DFT results

Calculations on Li2CuO2 (#71) with constrained RPA (on PBEsol's bands without spin) yield a constrained-RPA on-site interaction U for the frontier d manifold of 3.5 eV, a cRPA U/W ratio of the frontier d bands of 3.11 and an energy needed to transfer an electron from one ion to another, normalized by its orbitals' broadening from hopping of 4.27. Calculations on elpasolite K2NaFeF6 with constrained RPA (on PBEsol's bands without spin) yield a constrained-RPA on-site interaction U for the frontier d manifold of 6.5 eV, an on-site exchange interaction J of the frontier d bands in the constrained random-phase approximation of 0.53 eV, a cRPA U/W ratio of the frontier d bands of 3.99 and an energy needed to transfer an electron from one ion to another, normalized by its orbitals' broadening from hopping of 31.25. Calculations on CuF2 (#33) with constrained RPA (on PBEsol's bands without spin) yield a constrained-RPA on-site interaction U for the frontier d manifold of 8.1 eV, an on-site exchange interaction J of the frontier d bands in the constrained random-phase approximation of 0.65 eV, a cRPA U/W ratio of the frontier d bands of 3.12 and an energy needed to transfer an electron from one ion to another, normalized by its orbitals' broadening from hopping of 4.06. Calculations on orthorhombic CuGeO3 with constrained RPA (on PBEsol's bands without spin) yield a constrained-RPA on-site interaction U for the frontier d manifold of 3.2 eV, a cRPA U/W ratio of the frontier d bands of 2.77 and an energy needed to transfer an electron from one ion to another, normalized by its orbitals' broadening from hopping of 2.63.